First-principles data

formula  case  theory  remark  result
OH/H-terminated Si(100)-(2×1) (one of each per dimer, all OH on the same side of the dimer row)  reaction O-H* + MoO2Cl2 → O-MoOCl2(OH)*, 1.18 nm² cell, gas at 10 Pa  transition-state theory on optB88-vdW//r2SCAN+rVV10  r2SCAN+rVV10 missed its lab check on sticking probabilities; a higher saddle may lie on the way; an unconfirmed saddle; from a constrained structure, not a true saddle; with estimated vibrations  log10 k_fwd (k_fwd in s⁻¹, adsorbed reactant) at 250 °C 3.1
non-crystalline HfO₂ with 6.7 surface OH groups per square nanometer  reaction [C2H5O]* + MoCl5 → Cl* + [C2H5O]MoCl4 at a full inhibitor layer of ethanol (bound by EtOH + OH* → C2H5O* + H2O; 5.9 per nm²), less one molecule per cell,, 1.19 nm² cell, gas at 10 Pa  transition-state theory on rev-vdW-DF2//r2SCAN+rVV10  not checked against measurements; a structure isn't fully relaxed; from a constrained structure, not a true saddle; its electronic state is in doubt; one patch of a glass that a learned potential made; the top may be a constrained point on the way into the layer; with estimated vibrations  log10 k_fwd (k_fwd in s⁻¹, adsorbed reactant) at 400 °C 6.3
amorphous TiO2 with 4.1 OH per nm²  reaction [C2H3O2]* + TiCl4 → Cl* + [C2H3O2]TiCl3* at a full inhibitor layer of acetic acid (bound by AcOH + OH* → C2H3O2* + H2O; 4.1 per nm²), less one molecule per cell,, 1.46 nm² cell, gas at 10 Pa  transition-state theory on rev-vdW-DF2//r2SCAN+rVV10  not checked against measurements; one patch of a glass that a learned potential made; with estimated vibrations  log10 k_fwd (k_fwd in s⁻¹, adsorbed reactant) at 250 °C 2.2
dried amorphous SiO2, with strained, exposed Si and 1.4 free OH per nm²  reaction [C4H9S]* + HfCl4 → Cl* + [C4H9S]HfCl3 at a full inhibitor layer of butanethiol (bound by BuSH → C4H9S* + H*; 0.7 per nm²), 1.45 nm² cell, gas at 10 Pa  transition-state theory on ωB97M-V//r2SCAN+rVV10  not checked against measurements; one patch of a glass that a learned potential made; the slab has a lower form; with estimated vibrations  log10 k_fwd (k_fwd in s⁻¹, adsorbed reactant) at 250 °C -3.7
bare TiN(100)  reaction MoO2Cl2 → MoO2Cl2* (between the inhibitors) at a full inhibitor layer of butyltrihydroxysilane (bound by Si(nBu)(OH)3 → SiC4H11O3* + ½ H2; 5.6 per nm²), less one molecule per cell,, 1.78 nm² cell, gas at 10 Pa  transition-state theory on optB88-vdW//r2SCAN+rVV10  not checked against measurements; from a constrained structure, not a true saddle; the top may be a constrained point on the way into the layer; with estimated vibrations  log10 k_fwd (k_fwd in s⁻¹, adsorbed reactant) at 400 °C 9.2
clean copper (111) surface  reaction HfCp(NMe2)3 → C11H22HfN3* + H* (by C-H scission; HfCp(NMe2)3 = (cyclopentadienyl)tris(dimethylamido)hafnium) at a full inhibitor layer of aniline (bound by aniline → C6H6N* + ½ H2; 5.4 per nm²), 1.48 nm² cell, gas at 10 Pa  transition-state theory on optB88-vdW//r2SCAN+rVV10  not checked against measurements; a surface atom is drawn up, over an unknown barrier; from a constrained structure, not a true saddle; with estimated vibrations  log10 k_fwd (k_fwd in s⁻¹, adsorbed reactant) at 250 °C -15.1
amorphous Si3N4 with 4.3 NH2 and 4.3 NH per nm²  reaction Mo(CO)6 → MoC6O6(NH2)* (in which the surface's Si-N bond parts, with what it took from the surface in brackets) at a full inhibitor layer of butanoic acid (bound by nPrCOOH + NH2* → C4H7O2* + NH3; 4.3 per nm²), 1.16 nm² cell, gas at 10 Pa  transition-state theory on ωB97M-V//r2SCAN+rVV10  not checked against measurements; an unconfirmed saddle; its edge-sharing tetrahedra may be unusually reactive; one patch of a glass that a learned potential made; the slab has a lower form; with estimated vibrations  log10 k_fwd (k_fwd in s⁻¹, adsorbed reactant) at 250 °C -12.1
clean tungsten (110) surface  reaction [C4H10O3P]H* + Ru(EtCp)2 → [C4H10O3P]Ru(EtCp)* + EtCpH (Ru(EtCp)2 = bis(ethylcyclopentadienyl)ruthenium) at a full inhibitor layer of butylphosphonic acid (bound by BuPO3H2 → PC4H10O3* + ½ H2; 5.4 per nm²), less one molecule per cell,, 1.48 nm² cell, gas at 10 Pa  transition-state theory on rev-vdW-DF2//r2SCAN+rVV10  not checked against measurements; from a constrained structure, not a true saddle; the reference layer relaxed to a lower form; with estimated vibrations  log10 k_fwd (k_fwd in s⁻¹, adsorbed reactant) at 250 °C -41.2
non-crystalline Al₂O₃ with 7.2 surface OH groups per square nanometer  reaction MoO2Br2 → MoO2Br* + Br* at a full inhibitor layer of acetylacetone (enol) (bound by Hacac + OH* → C5H7O2* + H2O; 3.6 per nm²), less one molecule per cell,, 1.11 nm² cell, gas at 10 Pa  transition-state theory on ωB97M-V//r2SCAN+rVV10  not checked against measurements; from a constrained structure, not a true saddle; one patch of a glass that a learned potential made; the slab has a lower form; with estimated vibrations  log10 k_fwd (k_fwd in s⁻¹, adsorbed reactant) at 400 °C 4.2
clean ruthenium (0001) surface  reaction CoCp2 → Co(C5H5)* + C5H5* (CoCp2 = bis(cyclopentadienyl)cobalt), 1.01 nm² cell, gas at 10 Pa  transition-state theory on optB88-vdW//r2SCAN+rVV10  r2SCAN+rVV10 missed its lab check on sticking probabilities; a higher saddle may lie on the way; an unconfirmed saddle; with estimated vibrations  log10 k_fwd (k_fwd in s⁻¹, adsorbed reactant) at 250 °C 6.4
clean molybdenum (110) surface  reaction [C6H17N2Si]* + Mo(MeCp)(CO)2(NO) → [C6H17N2Si]Mo(MeCp)(CO)(NO)* + CO (Mo(MeCp)(CO)2(NO) = dicarbonyl(methylcyclopentadienyl)(nitrosyl)molybdenum) at a full inhibitor layer of bis(dimethylamino)dimethylsilane (bound by SiMe2(NMe2)2 → SiC6H17N2* + ½ H2; 2.0 per nm²), 1.54 nm² cell, gas at 10 Pa  transition-state theory on rev-vdW-DF2//r2SCAN+rVV10  not checked against measurements; an unconfirmed saddle; with estimated vibrations  log10 k_fwd (k_fwd in s⁻¹, adsorbed reactant) at 250 °C -12.3
Cu2O(100) with 5.6 bridging OH per nm² (a model of copper's native oxide)  reaction O-[C6H11]* + Hf(NMe2)4 → O-Hf(NMe2)3* + [C6H11]NMe2 (Hf(NMe2)4 = tetrakis(dimethylamido)hafnium) at a full inhibitor layer of 3-hexyne (bound by hexyne + H* → C6H11*; 2.8 per nm²), 1.43 nm² cell, gas at 10 Pa  transition-state theory on HSE06-D3(BJ)//r2SCAN+rVV10  not checked against measurements; a higher saddle may lie on the way; from a constrained structure, not a true saddle; with estimated vibrations  log10 k_fwd (k_fwd in s⁻¹, adsorbed reactant) at 250 °C -24.1
amorphous WO₃ slab with a surface OH density of 4.1 per nm², modeling the native oxide on tungsten  reaction O-H* + Hf(NMe2)4 → O-Hf(NMe2)3* + HNMe2 (Hf(NMe2)4 = tetrakis(dimethylamido)hafnium) at a full inhibitor layer of bis(dimethylamino)dimethylsilane (bound by SiMe2(NMe2)2 + 2 H* → SiC4H13N* + C2H7N; 2.0 per nm²), less one molecule per cell,, 1.46 nm² cell, gas at 10 Pa  transition-state theory on rev-vdW-DF2//r2SCAN+rVV10  not checked against measurements; from a constrained structure, not a true saddle; one patch of a glass that a learned potential made; the true top may be higher; with estimated vibrations  log10 k_fwd (k_fwd in s⁻¹, adsorbed reactant) at 250 °C -0.9
bare Ir(111)  reaction BuSH → C4H9S* + H* (by C-H scission; BuSH = butanethiol), 1.02 nm² cell, gas at 10 Pa  transition-state theory on rev-vdW-DF2//r2SCAN+rVV10  this method missed its lab check on sticking probabilities; with estimated vibrations  log10 k_fwd (k_fwd in s⁻¹, adsorbed reactant) at 250 °C 6.7
wurtzite CoO(0001) with 5.7 bridging OH per nm² (a model of cobalt's native oxide)  reaction [C4H9S]* + Hf(NMe2)4 → NMe2* + [C4H9S]Hf(NMe2)3 (Hf(NMe2)4 = tetrakis(dimethylamido)hafnium) at a full inhibitor layer of butanethiol (bound by BuSH + OH* → C4H9S* + H2O; 5.7 per nm²), less one molecule per cell,, 1.40 nm² cell, gas at 10 Pa  transition-state theory on rev-vdW-DF2//r2SCAN+rVV10  not checked against measurements; from a constrained structure, not a true saddle; this method nearly closes the oxide's gap; with estimated vibrations  log10 k_fwd (k_fwd in s⁻¹, adsorbed reactant) at 250 °C -38.1